- rhombohedral LaHF2 (space group R3m): HSE06+D3 calculated bandgap energy 6.2 eV
- rhombohedral SnSi9 (space group R3m): mBJ calculated bandgap energy 0.4 eV
- L12 TiCo3 (space group Pm-3m), +2.4% biaxial strain in the (110) plane, other dimensions held: MEAM (force field) energy relative to the unstrained structure 17.64 meV atom⁻¹, average in-plane stress (tensile positive) 9.503 GPa
- rhombohedral FrBe2BO3F2 (space group R32): BEEF-vdW formation energy per atom -2.9 eV per atom
- orthorhombic Mg2Zn2SSe3 (space group Pmm2): DFT (r2SCAN) static relative permittivity 8
- monoclinic Sc4AlGa3 (space group Cm), at 10 GPa: hybrid DFT (HSE06) calculated bandgap energy 0.0 eV
- TiRhCu4 (space group F-43m): DFT (r2SCAN) mean atomic volume 12 Å^3/atom
- CrB-type YSi (space group Cmcm): AM05 calculated bandgap energy 0.0 eV [experiment: band gap = 0 eV (metallic, no gap)]
- Ba3CdN2O (space group P4/mmm), on the lattice of Ba3CoN2O: DFT (r2SCAN) (remark: without LO-TO splitting) maximum zone-center phonon frequency (no LO-TO splitting) 626 cm⁻¹
- rhombohedral Hf2Ti3Ir (space group R-3m): DFT (r2SCAN) density 10.67 g/cm3, nearest-neighbor distance averaged over all atoms 2.733 Å, a 5.518 Å, c 12.27 Å, mean distance between the hafnium site and the 16 closest atoms 3.172 Å
- RbKAg2Te2 (space group P-3m1): hybrid DFT (HSE06) formation energy per atom -0.8 eV per atom
- Ga3AlP2Sb2 (space group P3m1): DFT-PBEsol C33 140.8 GPa, C44 29.27 GPa, isotropic Poisson ratio (VRH) 0.270, empirical Vickers hardness estimate 5.292 GPa, longitudinal sound velocity v_l (polycrystalline) 4.891 km/s, S-wave velocity of the polycrystalline material 2.746 km/s